Simulation summary

According to r2SCAN+rVV10, the ZrWTi₂C₄(11-20) surface (R-3m) (d_slab = 4.7 Å) has a work function φ of 4.00 eV. At the PBE level, the ordered W₀.₅Mo₀.₅Si₂(010) surface (Cmmm) (d_slab = 11.8 Å) shows a work function φ of 4.46 eV. At the r²SCAN level, the MnPd₂Li(110) surface (Fm-3m) (d_slab = 6.4 Å) shows a work function φ of 4.22 eV. According to PBEsol, Bi_Se (site 1 of 2) in a sheet of Ga₃Te₂Se (doped with 25% bismuth) (remark: doubtful) has a work function φ of 4.92 eV. According to r²SCAN, the gamma-TiCu(101) surface (d_slab = 13.8 Å) has a work function φ of 4.39 eV. At the LDA level, the (11-20) surface of HfWC (P3m1) (7.8 Å film) shows a work function φ of 3.78 eV. At the LDA level, the (010) surface of CoFe2 (Cmmm) (17.6 Å film) shows a work function φ of 5.21 eV. According to PBEsol, the (110) surface of NbAs2 (I4/mmm) (4.8 Å film) has a work function φ of 4.58 eV. At the optB88-vdW level, the (100) surface of CrB-type ScSi (Cmcm) (7.9 Å film) shows a work function φ of 4.24 eV. At the PBE level, the C54 TiSi₂(100) surface (Fddd) (d_slab = 8.4 Å) shows a work function φ of 3.95 eV. In experiments on TiSi2 (Fddd), the work function is 3.95 eV. According to PBEsol, the B2 YCu(110) surface (d_slab = 9.7 Å) has a work function φ of 3.26 eV. According to PBEsol, the (110) surface of ZrSi2 (Cmcm) (3.6 Å film) has a work function φ of 3.15 eV. Experiment gives ZrSi2 (Cmcm) a work function of 3.95 eV. According to r²SCAN, the ordered RhSi₀.₅Ge₀.₅(010) surface (Pmc2₁) (d_slab = 6.4 Å) has a work function φ of 4.38 eV. At the r²SCAN level, the (101) surface of TiSb2 (I4/mcm) (4.3 Å film) shows a work function φ of 4.55 eV. According to AM05, the NaAlSi(100) surface (P4/nmm) (d_slab = 10.2 Å) has a work function φ of 3.28 eV. According to LDA, the CoCuSn₂(11-20) surface (P-3m1) (d_slab = 8.0 Å) has a work function φ of 4.52 eV.